crystal & case & method & remark & ZPE(TS) − ZPE(initial state), H isotope [eV] & change in forward barrier height due to zero-point energy, deuterated [eV] & ΔZPE of the reverse barrier with hydrogen [eV] & zero-point vibrational energy correction to the reverse activation barrier, deuterium isotope [eV] & ΔE$_{ZPE}$ (reaction, H) [eV] & zero-point energy contribution to ΔE of reaction, with deuterium [eV] \\
\hline
threefold-coordinated Si atom bonded to two Ge and one O close to the interface between a HfO$_{2}$/SiO$_{2}$ bilayer and Si$_{0.75}$Ge$_{0.25}$(001) epitaxially strained to Si & 0.4 Å into the Si0.75Ge0.25 from interface 4, the lower (001) face of Si0.75Ge0.25 against SiO2, total charge 0, reaction: Si-H + H2S → Si-SH + H2 & r2SCAN meta-GGA & one path at one site in one model; the products have a lower arrangement; only H's modes are counted; not checked against measurements & -0.114 & -0.080 & -0.040 & -0.029 & -0.073 & -0.052 \\
near-interfacial oxygen vacancy in the Al$_{2}$O$_{3}$/Al$_{0.25}$Ga$_{0.75}$N(0001) system & 1.1 Å into the amorphous Al2O3 from interface 2, the N face, (000-1), of Al0.25Ga0.75N against Al2O3, total charge 0, reaction: the O vacancy + H2 → 2 H on its cations & r2SCAN meta-GGA & one path at one site in one model; the H2 is bound to the site; only H's modes are counted; not checked against measurements & -0.062 & -0.044 & -0.047 & -0.033 & -0.016 & -0.011 \\
dangling bond of As3≡Ga• type near the In$_{0.5}$Ga$_{0.5}$As(110)/Al$_{2}$O$_{3}$ interface & 1.2 Å into the In0.5Ga0.5As from interface 1, the upper (110) face of In0.5Ga0.5As against Al2O3, total charge +1, reaction: Ga-H + H on an anion → bare Ga + H2 & r2SCAN meta-GGA & one path at one site in one model; an end point may not be fully relaxed; the products have a lower arrangement; only H's modes are counted, with one too many at the saddle; not checked against measurements & -0.099 & -0.070 & -0.017 & -0.012 & -0.082 & -0.058 \\
a Ga dangling bond (backed by three As) near the interface of HfO2 on GaAs(110) & 1.0 Å into the GaAs from interface 1, the upper (110) face of GaAs against HfO2, total charge 0, reaction: Ga-H → bare Ga + H in a nearby bond & r2SCAN meta-GGA & one path at one site in one model; the bonds that change differ from those named; only H's modes are counted; not checked against measurements & -0.050 & -0.036 & -0.054 & -0.038 & 0.004 & 0.003 \\